1. wurtzite AlN (P63mc), Zr on Al's site next to interstitial N, charge +1, spin 1/2, about C1 symmetry, nucleus: Al with 4 N at 1.86 to 1.91 Å, 2.42 Å from the atom with the most spin: DFT-HSE06 quadrupole coupling constant CQ(²⁷Al) 11.8 MHz, η_EFG 0.38, integrated spin magnetization in the atom's Voronoi volume 0.021 electrons, site-projected net spin of s character (PAW sphere) 0.004 electrons, atomic p spin population ρp (PAW sphere) 0.008 electrons, d-projected spin magnetization within the atom's PAW sphere 0.009 electrons